DFT results

r2SCAN+rVV10 run on HBr adsorbed on fluorinated α-Al2O3(1-102), with 8.2 terminal F and 8.2 bridging F per nm², coverage 0.82 per nm², intact (remark: the surface is metastable, as it has a lower form) finished: minimum non-bonding separation of adsorbate Br from surface F = 3.04 Å, largest change in d(Br–H) from the free to the adsorbed molecule = 0.002 Å